First-principles data

monoclinic hafnium oxide, (Sr<sub>Hf</sub> + Zr<sub>Hf</sub>) complex, charge -1, spin 1/2, about C1 symmetry, nucleus: Hf with 7 O at 2.04 to 2.21 Å, 3.09 Å from the atom with the most spin | DD-PBE0 on HSE06 geometries (remark: the isotropic part lacks core polarization) | ¹⁷⁷Hf isotropic hyperfine parameter a<sub>iso</sub> -6.55 MHz | ¹⁷⁷Hf anisotropic hyperfine parameter b (A∥ = a + 2b) -0.28 MHz